First-principles data

According to PBEsol, AlGaPSb (R3m) ((0001) in-plane biaxial strain of -0.75%) has a strain energy of 1.112 meV per atom and a mean in-plane normal stress in the tension-positive convention of -0.997 GPa. At the PBEsol level, TaCu₃Te₃Se (R3m) (biaxially strained by +2.4% in the (101̄0) plane, cell otherwise fixed) shows a strain energy of 5.682 meV per atom. According to PBE, chalcopyrite MgSiN₂ ((001) in-plane biaxial strain of +0.75%) has a strain energy of 0.610 meV per atom and a mean in-plane normal stress in the tension-positive convention of 1.240 GPa. At the PBE level, NbCu₂KSe₄ (Ama2) ((001) in-plane biaxial strain of -0.8%) shows a strain energy of 0.536 meV per atom and a mean in-plane normal stress in the tension-positive convention of -0.306 GPa. According to PET-MAD-S 1.6 (machine-learned potential), Nb₅P₆ (P6₃/mcm) ((0001) in-plane biaxial strain of +1.5%) has a strain energy of 4.501 meV per atom and a mean in-plane normal stress in the tension-positive convention of 2.855 GPa. According to PET-MAD-S 1.6+D3(BJ) (machine-learned potential), PtSn₂Se₆ (P3̄m1) (+2.4% [112̄0] uniaxial strain, lateral dimensions fixed) has a strain energy of 5.096 meV per atom and a uniaxial tensile stress (negative in compression) of 2.730 GPa. At the MACE-MPA-0 (machine-learned potential) level, hcp Cu ((112̄0) in-plane biaxial strain of +1%) shows a strain energy of 1.521 meV per atom and a mean in-plane normal stress in the tension-positive convention of 2.036 GPa. According to PBEsol, rock-salt CsF (Fm-3m) (+3% biaxial strain in the (001) plane) has a strain energy of 6.773 meV per atom and a mean in-plane normal stress in the tension-positive convention of 1.292 GPa.